Simulation summary

According to r2SCAN-D4//PBE0-D3(BJ), the gas-phase reaction PH2(NCO) → PH2 + NCO (remark: not checked against measurements) has a bond dissociation enthalpy at 298 K of 332.8 kJ/mol.